HSE06, with a core hole and no reference predicts that Sm2Sn2O7 [Fd-3m] has a mean O 1s core-level binding energy from HSE06 core-hole calculations of 526.54 eV.